Calculated properties

Q: What does PBEsol ΔSCF on r2SCAN+rVV10 geometries give for a Cl atom (in Cl3Sn; bonded to Sn; accepting an H bond from O; one of 3 alike) of reacted SnCl4 (split into Cl3Sn (on Si) and Cl (on Si)) on Si(100)-2×1 surface saturated with H–Si–Si–OH dimers, all oriented the same way within a row (coverage 0.85 per nm²) (remark: not checked against measurements; the surface is metastable, as it has a lower form; other products may be lower)?
A: The Cl 2p3/2 binding energy minus that of Cl bonded to Sn in gaseous SnCl₄ is -2.92 eV.

Q: What does HSE06 give for Cl on C's site next to Ti on Si's site in 4H-SiC (space group P63mc) (4H polytype, charge -1, spin 1, on the quasi-cubic site of C and the quasi-cubic site of Si, about Cs symmetry, nucleus: Ti with 4 C at 2.05 to 2.47 Å and 1 Cl at 2.37 Å, part of the defect and with the most spin) (remark: transition-metal guests' couplings missed their lab check; the orbital term is left out, and may be large)?
A: The ⁴⁷Ti anisotropic hyperfine coupling b (A∥ = a + 2b) is -4.80 MHz.

Task: estimate the r2SCAN+rVV10 result for W(CO)₆ on an a-HfO₂ slab with a surface density of 6.7 F per nm² (coverage 0.84 per nm², intact) (remark: not checked against measurements; one small patch, and a learned potential made the glass; the surface is metastable, as it has a lower form).
Answer: E_slab+ads − E_slab − E_ads,free -1.00 eV

Q: What does HSE06 give for the Ca-Mg pair (Ca_Ga–Mg_Ga) in monoclinic gallium oxide (in its lowest form at each charge) (remark: not checked against measurements)?
A: The change in defect formation energy at -1.5% volumetric strain under hydrostatic deformation, charge state 0 is 278 meV, the change in defect formation energy at +1.5% volumetric strain under hydrostatic deformation, charge state 0 is -281 meV, the E_form(ε_biax = -2%) − E_form(ε_biax = 0), (001) plane, q = 0 is 782 meV, the E_form(ε_biax = +2%) − E_form(ε_biax = 0), (001) plane, q = 0 is -863 meV, the ΔE^f (q = 0, σ ∥ [100], ε = -1%) is 146 meV and the ΔE^f (q = 0, σ ∥ [100], ε = +1%) is -147 meV.

Q: What does ωB97M-V on a saddle from the learned potential OrbMol-v2 give for the vapor-phase oxidative addition (OA) step Pt(CH₃)₂(CO)₂ + N₂H₄ → Pt(CH₃)₂(NH₂)₂(CO)₂ (remark: not checked against measurements; DFT didn't confirm this saddle)?
A: The relative electronic energy ΔE of the singlet TS (separated reactants as zero) is 354.2 kJ/mol.

Q: What does HSE06 give for interstitial Si near the interface of SiO2 on Si(001) (model 3) (4.2 Å into the amorphous SiO2 from interface 1, bonded to 4 O at charge +2, bonded to 3 O + 1 Si at charge 0, Fermi level at the VBM of Si, against Si) (remark: one site in one model; the defect moves or rebonds away from this site; not checked against measurements)?
A: The formation energy (q = +2) is 3.82 eV, the formation energy (q = +1) is 3.09 eV and the formation energy (q = 0) is 3.18 eV.

Task: estimate the ωB97M-V//ωB97X-D3(BJ) result for the reactant complex of the gas-phase protolysis RhCl(PF3)2 + CH3CH(CH3)OH → Rh(CH3CH(CH3)O)(PF3)2 + HCl (singlet) (remark: not checked against measurements).
Answer: 298 K enthalpy referenced to the isolated reactants -123.2 kJ/mol

Q: What does PBEsol on r2SCAN geometries give for Hf in solid solution in tantalum carbide (space group Fm3̄m, no. 225) (rich limits set by the pure elements or spontaneous vacancies, ignoring other compounds) (remark: the same calculation in r2SCAN missed its lab check)?
A: The Ta-rich equilibrium activation enthalpy of diffusion via V_Ta, with its most stable site as the zero of energy is 8.99 eV and the equilibrium activation energy for diffusion by the Ta vacancy mechanism, relative to its most stable site (C-rich limit) is 8.56 eV.

Task: estimate the r2SCAN+rVV10 result for an O atom (bonded to 3 Co of the surface) of reacted SOCl2 (split into S (on Co), O (on Co) and 2 × Cl (on Co)) on Co(0001) (clean surface) (coverage 1.19 per nm²) (remark: other products may be lower).
Answer: shortest O–Co bond length to the surface 1.85 angstrom, max. O-Co bond length (adsorbate-substrate) 1.86 angstrom and perpendicular height above the outermost heavy atom of the adsorbate-free substrate 1.2 angstrom

Task: estimate the r2SCAN-D4//ωB97X-D3(BJ) result for the gas-phase dissociative electron attachment e⁻ + IrCp(vtms) → Ir(vtms)⁻ + Cp (vtms: vinyltrimethylsilane) (remark: not checked against measurements).
Answer: thermochemical reaction threshold ΔE(0 K) 3.18 eV

Task: estimate the PBEsol on r2SCAN+rVV10 geometries result for a short-circuited Mo(110)/HfO₂(001)/Mo(110) capacitor with a polar Pca2_1 film (8 cation planes thick, bcc Mo strained to fit the film, abrupt single-domain model, polarization counted from cubic fluorite, with 1/2 O removed for each outermost cation at its top interface, polarized away from the top interface) (remark: the same calculation in HSE06 missed its lab check).
Answer: conduction-band offset from the electrode Fermi level (P away from the interface) 1.44 eV, conduction-band offset from the electrode Fermi level (P toward the interface) 2.18 eV, hole Schottky barrier height with polarization pointing away from the interface 2.97 eV and EF − EV at the interface that the polarisation points towards 2.24 eV

Q: What does HISS give for the F dopant at the O site of amorphous Ga-Zn-O with cation ratio Ga:Zn = 5:1 (at an O site originally bonded to Ga at 1.81 Å, Ga at 1.92 Å, Zn at 2.02 Å) (remark: a learned potential made the glass; not checked against measurements; one site in one model)?
A: The energy of reaction of ½F₂ with the oxygen vacancy of charge 0 to give a filled site of charge +1 (Fermi level at the bottom of the conduction band, negative if energetically favourable) is -3.59 eV and the energy of reaction of ½F₂ with the oxygen vacancy of charge +2 to give a filled site of charge +1 (Fermi level at the bottom of the conduction band, negative if energetically favourable) is -5.81 eV.

Task: estimate the r2SCAN+rVV10 on rescaled rev-vdW-DF2 geometries result for O in-diffusion at Rh(211) (stepped surface) (the most weakly bound atom of an adsorbed layer of 5.6 O atoms/nm² (4 per cell), with the others left on the surface, from its most stable site up to 2.15 Å deep to that 2.15 to 4.3 Å deep) (remark: not checked against measurements; the slab may have a lower magnetic state).
Answer: overall ΔE‡ (no ZPE correction) 1.99 eV

Task: estimate the G0W0@ωB97X-D3(BJ)//ωB97X-D3(BJ) result for gaseous SiH3(Me-amd) (name: (N,N'-dimethylacetamidinato)silane).
Answer: BE of occupied level 13 (levels counted from the highest, degeneracies grouped) 17.0 eV and BE of occupied level 14 (levels counted from the highest, degeneracies grouped) 18.7 eV

Q: What does ωB97M-V with measured sublimation enthalpies give for the reaction Cu(acac)2(g) + HCOOH(g) → Cu(s) + Hacac(g) + CH3C(CH2)OH(g) + CH2CO(g) + CO2(g) (Hacac: acetylacetone (enol), acac: acetylacetonate) (remark: this method missed its lab check)?
A: The ΔrH(298 K) is 0.76 eV.

Q: What does ωB97M-V//ωB97X-D3(BJ) give for the gas-phase dissociative electron attachment e⁻ + Sb(OH)(OiPr)2 → Sb(OiPr)2 + OH⁻ (remark: not checked against measurements)?
A: The thermochemical reaction threshold ΔE(0 K) is 2.12 eV.

Q: What does r2SCAN on HSE06 geometries give for the C-Mg pair (C_N–Mg_B) in boron nitride (space group F4̄3m, no. 216) (charge +1, spin 1/2, about C1 symmetry, nucleus: N with 4 B at 1.55 to 1.58 Å, 2.39 Å from the atom with the most spin) (remark: probably depends on the cell's size)?
A: The CQ(¹⁴N) is 0.34 MHz and the spin-up minus spin-down electron count in the atom's Voronoi cell is 0.049 electrons.

Task: estimate the r2SCAN+rVV10//rev-vdW-DF2 result for atomic Cl adsorbed on Si-terminated CoSi2(111) precovered with 2.7 Me-amd per nm² (1.49 nm² cell, Me-amd: N,N'-dimethylacetamidinate) (remark: the same calculation in rev-vdW-DF2 missed its lab check on clean surfaces; the layer rearranges into a lower form than its reference; the layer has a lower arrangement that the search missed; the clean surface's cell may differ in width).
Answer: change in adsorbate binding energy from the clean surface (positive = weakened, negative = strengthened) -0.42 eV

Q: What does r2SCAN+rVV10 give for a bilayer of BiTeCl (Cl-Bi-Te from the bottom) on BiTeCl (Te-Bi-Cl from the bottom) sliding from AbC AbC to AbC BcA stacking (sites lettered from the bottom, anions in capitals) (remark: not checked against measurements)?
A: The cell parameter a (kept at the isolated-layer value) is 4.247 angstrom, the absolute value of the vacuum potential step across an isolated BiTeCl layer held at this lattice is 0.980 V, the interlayer binding energy (in AbC BcA stacking) is 12.66 meV/Å², the Eb for sliding from AbC BcA stacking is 34.64 meV per unit cell, the sliding barrier per area (out of AbC BcA stacking) is 2.218 meV/Å² and the ΔE_slide out of AbC AbC stacking is 17.68 meV per unit cell.

Q: What does r2SCAN give for an O atom (bonded to 2 In and 2 Zn; 2.52 Å from the defect) at interstitial H (charge +1; as a hydroxyl; nearest metals In at 2.5 Å, In at 2.6 Å, Zn at 2.6 Å, In at 2.7 Å and Zn at 2.7 Å) in In-Ga-Zn oxide (amorphous, 5:1:3 metal atomic ratio) (remark: not checked against measurements; a learned potential made the glass; without the cell's charged background, about 0.2 eV higher per unit of positive charge; with the core hole its sign may differ)?
A: The initial-state O 1s core-level binding energy shift relative to the O average in the defect-free film is -0.07 eV and the change in the atom's initial-state O 1s binding energy on introducing the defect is -0.01 eV.

Task: estimate the PBEsol ΔSCF on r2SCAN+rVV10 geometries result for a Cl atom (bonded to Al, and to Ge of the surface) of intact adsorbed AlMe2Cl on pristine p(2×2)-reconstructed Ge(100) with buckled dimers (coverage 0.78 per nm²) (remark: its lab check passed, but had no case like this; at best metastable, as a reacted form is lower).
Answer: Cl 2p3/2 core-level binding energy (CLBE, from the surface's pre-adsorption vacuum level, aligned to one measured peak) 203.78 eV

Task: estimate the rev-vdW-DF2 result for dissociation of adsorbed SiCl₄ into SiCl₃* and Cl* on Si-terminated NiSi₂(111) bearing 3.5 CH₃ per nm² (1.15 nm² cell) (remark: not checked against measurements).
Answer: ΔrE for separately adsorbed species -0.86 eV

Task: estimate the rev-vdW-DF2 result for the reaction Ti(CH3CH(CH3)O)* → Ti(CH3C(CH3)O)* + H* on Si/Ti-terminated Ti5Si3(0001) (remark: the program warned about an electronic state).
Answer: dTS(C-H), breaking bond 1.50 angstrom, magnitude of the imaginary frequency at the transition state in the rigid-slab approximation 916 1/cm, Q_ads^TS (Bader, net) 0.13 e and zero-point energy correction to the forward activation energy -0.17 eV

Task: estimate the HSE06 result for the Ge-O pair (Ge_Si–O_N) in beta-silicon nitride (space group P6₃/m, no. 176) (in its lowest form at each charge) (remark: not checked against measurements).
Answer: ΔEf (q = +1, EF = E_VBM) at a hydrostatic volume change ΔV/V0 = -1.5% 70 meV, ΔEf (q = +1, EF = E_VBM) at a hydrostatic volume change ΔV/V0 = +1.5% -70 meV, E_form(ε_biax = -2%) − E_form(ε_biax = 0), (001) plane, q = +1, EF = EV 125 meV, E_form(ε_biax = +2%) − E_form(ε_biax = 0), (001) plane, q = +1, EF = EV -146 meV, strain-induced shift in formation energy for the lowest-energy defect orientation, uniaxial stress along [100], -1% strain, q = +1, EF = E_VBM 10 meV and strain-induced shift in formation energy for the lowest-energy defect orientation, uniaxial stress along [100], +1% strain, q = +1, EF = E_VBM -27 meV

Task: estimate the PBEsol ΔSCF on r2SCAN+rVV10 geometries result for a Cl atom (in Cl2Nb; bonded to Nb, and to Mo of the surface; one of 2 alike) of reacted NbCl5 (split into Cl2Nb (on Mo) and 3 × Cl (on Mo)) on bare Mo(110) (coverage 0.89 per nm²) (remark: its lab check passed, but had no case like this; other products may be lower).
Answer: Cl 2p3/2 core-level binding energy relative to EF (calibrated against one experimental peak) 199.05 eV

Task: estimate the r2SCAN+rVV10 with PBEsol's Born charges and ε∞ result for Zn/Sb co-substituted anatase TiO₂ with 2 Zn and 4 Sb on the Ti sublattice per 12 f.u. (lowest arrangement found, stress-free, space group Cc, the ideal anatase cell's axes a ≤ b, single domain at 0 K and fixed strain) (remark: this method missed its lab check).
Answer: b-axis relative permittivity between −1 and +1 MV/cm 32.0, induced dipole moment per unit volume along b at 1 MV/cm (dielectrically stiffer sense) 2.74 μC cm⁻², dielectric energy density at 1 MV/cm applied in the less easily polarised sense of the b axis 1.36 J/cm³, induced polarisation along the b axis at 1 MV/cm (softer polarity) 2.76 μC cm⁻² and stored energy density at 1 MV/cm along the b axis for the softer field polarity 1.37 J/cm³

Q: What does rev-vdW-DF2 give for SiH2I2 adsorbed on Si-terminated C54-TiSi2(111) precovered with 8.8 Si per nm² (1.36 nm² cell)?
A: The I–Si bond length in the adsorbate is 2.46 angstrom and the Si–H bond length in the adsorbate is 1.49 angstrom.

Q: What does HSE06 on r2SCAN+rVV10 geometries give for wurtzite ZnO doped with Zr (2.08% of cation sites), charge-compensated by cation vacancies (2.08% of cation sites) (stress-free, one quasi-random Zn46ZrO48 cell, lowest unconstrained path found for polarization reversal in 48 formula units)?
A: The calculated band gap (at the transition state) is 2.4 eV.

Q: What does r2SCAN+rVV10 give for the reaction O-H* + Fe(iPr-amd)2 → O-Fe(iPr-amd)* + HiPr-amd (first ligand exchange; iPr-amd = N,N'-diisopropylacetamidinato) on hydroxylated α-Al2O3(0001), with 15.3 bridging OH per nm² (1.37 nm² cell) (remark: crowded by its periodic images)?
A: The d(H–N) at the TS (bond formed) is 1.33 angstrom, the d(Fe–O) at the TS (bond formed) is 2.20 angstrom, the TS bond length of the O–H bond that is cleaved is 1.23 angstrom, the R(Fe-N) in the transition-state geometry, shorter of the two bonds broken is 2.04 angstrom, the TS bond length of the longer of the two Fe–N bonds that are cleaved is 2.87 angstrom and the lower bound on ν_imag at the transition state is 1086 1/cm.

Task: estimate the HSE06 result for F on O's site next to La on Zr's site in ZrSiO4 (space group I41/amd) (charge -1, spin 1/2, about Cs symmetry, nucleus: Si with 4 O at 1.61 to 1.63 Å, 3.66 Å from the atom with the most spin, mean of 2 alike) (remark: this charge is never the stable one; the isotropic part lacks core polarization).
Answer: smallest-magnitude principal value of the ²⁹Si hyperfine tensor -0.29 MHz, middle principal silicon-29 HFC value by magnitude 0.45 MHz and largest-magnitude principal component of A(²⁹Si) -1.70 MHz

Task: estimate the HSE06 on r2SCAN geometries result for a Ga atom (bonded to 4 O; 2.46 Å from the defect) at interstitial H (charge -1; as H on metal; nearest metals Zn at 1.6 Å, Zn at 2.0 Å, Zn at 2.4 Å, Ga at 2.5 Å and Ga at 2.9 Å) in amorphous Ga-Zn oxide (Ga:Zn = 1:2) (remark: such values missed their lab check; a learned potential made the glass; usually not the lowest form at this charge; includes a lasting rearrangement of the glass).
Answer: ⁷¹Ga quadrupolar coupling constant C_Q 23.2 MHz

Task: estimate the ωB97M-V//ωB97X-D3(BJ) result for the gas-phase oxidative addition RhCp(CO) + H2S → RhHCp(SH)(CO) (remark: this method missed its lab check on activation energies).
Answer: enthalpy barrier at 298 K with respect to the free reactants on the singlet potential energy surface -94.2 kJ/mol